With DFT-r2SCAN, we obtain for Mo2RuAl (space group Immm) an electron-phonon coupling strength λ of 0.374 and an electron MFP at 300 K of 9.797 nm.
Calculations on SrCaZnAs2 (space group Cmc21) ((100) plane strained biaxially by +0.8%) with DFT-HSE06 (remark: without LO-TO splitting) yield a maximum zone-center phonon frequency (no LO-TO splitting) of 251 cm^-1.
Calculations on SrIrZn (space group Imma) with optB86b-vdW yield an E_f of -0.30 eV atom⁻¹.
With DD-r2SCANH, we obtain for Al2Se2Te (space group I41md) a calculated band gap E_g of 3.82 eV.
Calculations on CdHg5Te6 (space group P3m1) (+1.6% uniaxial strain along [0001]) with DFT (LDA) yield a calculated band gap E_g of 0.00 eV.
With DFT-PBEsol, we obtain for ordered Al0.75Ga0.25O (space group P1) (under uniaxial strain of -2.4% in the [001] direction) a lowest q = 0 optical phonon frequency ν_opt (minus sign if imaginary) of 127.2 cm^-1, a mean electronic dielectric constant ε_∞ of 4.248 and a polarization-averaged long-wavelength refractive index of 2.061.
With rVV10, we obtain for ZrWSe4 (space group P2/m) (remark: without LO-TO splitting) a maximum zone-center phonon frequency (no LO-TO splitting) of 258 cm^-1.
With HLE17, we obtain for Mg3Mn3Se4Te2 (space group P3m1) (remark: not the ground state) a magnetization M of 1.25 Bohr magnetons per atom.